SnAgGe [F4̄3m] (using the SnPtGe cell parameters) was studied in HSE06, where its density of electronic states g(E) within roughly 0.2 eV on either side of the Fermi level equals 0.466 states/eV per atom.

Within BLYP, Zr₃Mn₂Pd [P4/mmm] is found to have a density of electronic states g(E) within roughly 0.2 eV on either side of the Fermi level of 0.585 states/eV per atom.

Zr₂AgAl [Pmm2] was studied in r²SCAN, where its density of electronic states g(E) within roughly 0.2 eV on either side of the Fermi level equals 0.669 states/eV per atom, its average electron speed at the Fermi level equals 3.308 10⁵ m/s, its direction-averaged Drude plasma frequency equals 3.640 eV and its product of resistivity and electron mean free path, averaged over directions equals 15.30 10⁻¹⁶ Ω m².

Within r2SCAN+rVV10, Y₄HfRu [P4/mmm] (using the Sc₄HfRu cell parameters) is found to have a density of electronic states g(E) within roughly 0.2 eV on either side of the Fermi level of 0.930 states/eV per atom.

Ca₄SnAs [P4/mmm] was studied in HSE06, where its density of electronic states g(E) within roughly 0.2 eV on either side of the Fermi level equals 0.368 states/eV per atom.

ZrNi₂Cu₃ [P6/mmm] was studied in PBEsol, where its density of electronic states g(E) within roughly 0.2 eV on either side of the Fermi level equals 0.571 states/eV per atom, its GH equals 75.99 GPa, its Young's modulus (Voigt–Reuss–Hill average) equals 199.3 GPa, its second-order elastic constant C11 equals 291.4 GPa, its second-order elastic constant C12 equals 130.7 GPa and its second-order elastic constant C13 equals 109.5 GPa.

Within r²SCAN, TiIn [P4/mmm] (using the TiAl cell parameters) is found to have a density of electronic states g(E) within roughly 0.2 eV on either side of the Fermi level of 0.597 states/eV per atom, an average electron speed at the Fermi level of 4.522 10⁵ m/s, a direction-averaged Drude plasma frequency of 4.773 eV, a free-carrier plasma energy in the ab plane of 5.169 eV, an ωp ∥ c of 3.861 eV and a product of resistivity and electron mean free path, averaged over directions of 10.88 10⁻¹⁶ Ω m².

Ti₂SiGe₃ [Amm2] (using the Mo₂SiGe₃ cell parameters) was studied in SCAN, where its density of electronic states g(E) within roughly 0.2 eV on either side of the Fermi level equals 0.757 states/eV per atom.

Within HSE06, Zr₃C₂ [P3̄m1] ((112̄0) plane strained biaxially by +1.5%) is found to have a density of electronic states g(E) within roughly 0.2 eV on either side of the Fermi level of 0.424 states/eV per atom, a ΔE vs. the undeformed cell of 6.700 meV per atom and an average in-plane stress (σxx + σyy)/2 (tensile > 0) of 4.440 GPa.

CoPdNi₄ [P3m1] (-1.2% axial strain in the [112̄0] direction) was studied in HSE06 (remark: doubtful: the cell isn't fully relaxed), where its density of electronic states g(E) within roughly 0.2 eV on either side of the Fermi level equals 0.357 states/eV per atom, its degree of spin polarisation around EF equals -35.19 %, its highest spin moment of any atom equals 2.267 μ_B, its ΔE vs. the undeformed cell equals 5.149 meV per atom and its axial stress under uniaxial loading (tensile positive) equals 3.050 GPa.

Within r2SCAN+SOC, PdGeTe [Pmn2₁] is found to have a density of electronic states g(E) within roughly 0.2 eV on either side of the Fermi level of 0.345 states/eV per atom.

Zr₆WPt [I4/mmm] (-0.8% axial strain in the [110] direction) was studied in AM05, where its density of electronic states g(E) within roughly 0.2 eV on either side of the Fermi level equals 1.150 states/eV per atom.

Mg₄LaSi₃ [P4/mmm] was studied in r²SCAN, where its density of electronic states g(E) within roughly 0.2 eV on either side of the Fermi level equals 0.291 states/eV per atom.

Within MGGAC, InAl₂PBi₂ [P3m1] is found to have a density of electronic states g(E) within roughly 0.2 eV on either side of the Fermi level of 0.040 states/eV per atom.

Within r2SCAN+SOC, Pt₃Ag₂Cu [P3̄m1] (-2% axial strain in the [112̄0] direction) is found to have a density of electronic states g(E) within roughly 0.2 eV on either side of the Fermi level of 0.404 states/eV per atom.

MoAgZn₂ [P4/mmm] was studied in LDA, where its density of electronic states g(E) within roughly 0.2 eV on either side of the Fermi level equals 0.318 states/eV per atom and its average electron speed at the Fermi level equals 7.443 10⁵ m/s.